Crystal & Space group & System & Functional & Remark & Result \\
\hline
Co3As & Pm-3n & - & LDA & - & density of states within about 0.2 eV of the Fermi level 1.547 states/eV per atom; spin polarisation near the Fermi level -75.04 %; largest spin moment on one atom 1.369 μB \\
VCl3 & - & isolated sheet, on the lattice of TiCl3 & HSEsol & - & largest spin moment on one atom 1.887 μB \\
NaGaSbH & P6_3mc & - & SevenNet-l3i5 (machine-learned potential) & - & shear modulus (Hill average) 9.74 GPa; Young's modulus (Hill average) 25.35 GPa; elastic constant C11 43.65 GPa; elastic constant C12 18.31 GPa; elastic constant C13 11.59 GPa; elastic constant C33 28.32 GPa \\
delafossite CuInO2 & R-3m & -1.5% uniaxial strain along [1-100], other dimensions held & HSE06 & - & calculated band gap 1.74 eV \\
Bi2Sb2STe5 & R3m & +2% uniaxial strain along [11-20] & rev-vdW-DF2 & doubtful: the gap is so narrow that the bands may be inverted & hole mass (harmonic mean over directions) 0.147 m_e \\
Na2AlH5 & P4/mmm & - & PBEsol & - & static permittivity 10.3 \\
Ba2IrPtSe6 & Fm-3m & - & BLYP & - & volume 28.5 Å³/atom \\
PdHBr6 & C2/m & - & vdW-DF & - & energy of formation -0.42 eV/atom \\